At the PBEsol level, 2H-SiC(10-10) (13.4 Å film, hydrogen-capped) (remark: doubtful: it includes the strain energy of another functional's geometry) shows a surface energy relative to the bulk and H2 molecules of -0.001 J/m².
According to PBE, the (110) surface of zinc-blende SiGe [F-43m] (4.0 Å film, hydrogen-capped) has a surface energy relative to the bulk and H2 molecules of 0.216 J/m².
According to PBE, 4H-Ge(0001) (13.2 Å film, hydrogen-capped) has a surface energy relative to the bulk and H2 molecules of 0.286 J/m².
At the PBEsol level, Si(111) (9.4 Å film, hydrogen-capped) shows a surface energy relative to the bulk and H2 molecules of 0.145 J/m².